Crystal, Space group, System, Functional, Remark, Ead of N using RPBE [eV]
CoNiSi, Pnma, (210) facet, RPBE, -, 0.28
Rb₃As, P6₃/mmc, (10-10) facet, RPBE, relaxed again to a volume 16% larger than its try's, 1.62